DFT results

Calculations on Si migration by the interstitial mechanism in anatase TiO2 (I41/amd) (path: the lowest for long-range travel, charge +4) with r²SCAN (remark: not checked against measurements) yield a migration barrier of 1.72 eV, a pressure derivative of the migration barrier, dE_m/dP of -2.8 Å³, a rate of change of the diffusion barrier with equibiaxial tensile strain in the (001) plane of -17 meV/%, a minimum strain derivative of the migration barrier over orientations, uniaxial stress along [100] (tensile strain positive) of -18 meV/% and a max. dE_m/dε over orientations (uniaxial stress ∥ [100], tensile ε > 0) of 4 meV/%.
With RPBE, we obtain for a vacant Ti site in TiSi₂ (Cmcm) (remark: the same calculation in r2SCAN missed its lab check on diffusion in compounds; a lower path may exist) an energy barrier for migration in the a direction, E_m of 3.75 eV, a total activation enthalpy of diffusion along [100], ΔH_f + ΔH_m, at stoichiometry and 300 °C of 4.56 eV, an activation energy for migration along [010] of 6.13 eV, an activation energy for diffusion along b (formation + migration), stoichiometric crystal at 300 °C of 6.94 eV, an activation energy for migration along [001] of 3.81 eV and a c-axis diffusion activation energy Q, E_f + E_m, stoichiometric composition at 300 °C of 4.62 eV.